DFT results

InGaZnO4 (space group P2/m), Ir on Ga's site, Ga and Zn ordered in rows, charge +2 / r²SCAN / QTAIM charge of a single O atom 1.8 Å away from the defect centre: -0.97 e / mean QTAIM charge q(O) of 2 atoms 1.9 Å from the centre of the defect: -1.03 e / QTAIM charge of a single O atom 2.0 Å away from the defect centre: -1.14 e / QTAIM charge of a single O atom 2.1 Å away from the defect centre: -1.17 e / QTAIM charge of a single Ga atom 3.2 Å away from the defect centre: 1.90 e / mean QTAIM charge q(Zn) of 2 atoms 3.2 Å from the centre of the defect: 1.32 e
free-standing (001) slab of monoclinic (P21/c) HfO₂ with 2 cation layers, 2 O per face in a 26 Å² surface unit cell, each replaced with 2 F / r²SCAN+rVV10 (remark: not checked against measurements; the k-mesh can miss a band edge) / E_vac − E_CBM(bulk) averaged over both faces: 5.10 eV
3C-SiC (space group F-43m), interstitial Si, 3C polytype, charge +1, spin 1/2, about Cs symmetry, nucleus: Si with 3 C at 1.77 to 1.98 Å and 4 Si at 2.14 to 2.39 Å, part of the defect, 2.14 Å from the atom with the most spin / HSE06 (remark: this charge is never the stable one; the state is in doubt; the isotropic part lacks core polarization) / Si-29 contact hyperfine constant: -23.1 MHz / anisotropic ²⁹Si hyperfine constant b (A∥ = a + 2b): -3.78 MHz
TiRh₃ (space group Pm-3m), Fuchs–Sondheimer p = 0, no grain-boundary scattering, averaged over orientations / r²SCAN + a Boltzmann size-effect model (remark: not checked against measurements; its bulk resistivity comes from a calculation that missed its lab check) / resistivity of a 5 nm wide square wire at 295 K: 26.6 μΩ·cm / resistivity of a 10 nm wide square wire at 295 K: 19.2 μΩ·cm / resistivity of a 20 nm wide square wire at 295 K: 15.5 μΩ·cm / resistivity of a 50 nm wide square wire at 295 K: 13.3 μΩ·cm
macedonite (PbTiO₃), magnesium replacing titanium, using elemental reference phases for the atomic chemical potentials / rev-vdW-DF2 with HSE06 band edges (remark: not checked against measurements) / E_form (E_F at midgap): 2.55 eV / thermodynamically stable charge state at E_F = E_VBM + E_g/2: -2 e
SnO₂:Sb (P42/mnm, 6.25% of the Sn sublattice, [Sb] = 1.7×10²¹ cm⁻³), regularly spaced neutral dopants, constrained to the pristine r2SCAN cell, no SO coupling / r²SCAN (remark: not checked against measurements) / change in VBM energy due to doping, with the host atom cores as reference: -0.065 eV / VBM spectral weight: 99 % / Sb share of the VB edge: 0.0 % / shift of the conduction band minimum on doping, referenced to the host atomic cores: -0.261 eV / retained spectral weight at the conduction band minimum (CBM): 97 % / fraction of the conduction band edge state on antimony: 7.4 %
clean α-Al₂O₃(0001) surface, N atom (bonded to 2 C, and to Al of the surface) of intact adsorbed pyridine, at a coverage of 0.73/nm² / HSE06 ΔSCF on r²SCAN+rVV10 geometries (remark: not checked against measurements; less sure, as electrons probably drifted into a level that the hole pulls down) / core-level N 1s binding-energy shift (relative to N bonded to 2 C in gaseous pyridine): 1.43 eV
decomposition of surface-bound SiH(CH₃)₃ to surface-bound Si(CH₃)₃ and H on Ir(111) with 11.6 coadsorbed F atoms per nm², surface cell area 1.03 nm² / RPBE//rev-vdW-DF2 (remark: any barrier to entering the layer is left out) / energy of the activated complex relative to the reactant in the gas phase: 0.02 eV
CH3CCHC(CH3)O adsorbed on Mo(110) / r²SCAN+rVV10//rev-vdW-DF2 (remark: the same calculation in rev-vdW-DF2 missed its lab check) / formation energy relative to CH₄(g), H₂O(g) and H₂(g): 2.66 eV
the gas-phase dissociative ionization e⁻ + Ga(OMe) → Ga + OCH3⁺ (rearranged) + 2 e⁻ / B2GP-PLYP-D3(BJ)//ωB97X-D3(BJ) (remark: not checked against measurements) / thermodynamic threshold (T = 0 K): 11.32 eV
atomic hydrogen on the Si-terminated (011) face of IrSi (axes b < a < c), surface cell area 1.57 nm² / optB88-vdW//rev-vdW-DF2 (remark: not checked against measurements; lies above a mixture of thinner and denser layers in rev-vdW-DF2) / average formation energy per adsorbate at a coverage of 2.5 nm⁻², relative to gas-phase H₂: -0.40 eV
reaction Ru(acac)2(CO)2* → Ru(CH3C(O)CC(CH3)O)(acac)(CO)2* + H* on Al-terminated RuAl(100), acac: acetylacetonate / r²SCAN+rVV10//rev-vdW-DF2 (remark: the same calculation in rev-vdW-DF2 missed its lab check) / transition-state energy relative to the adsorbed reactant: 0.81 eV / energy of the activated complex relative to the reactant in the gas phase: -3.08 eV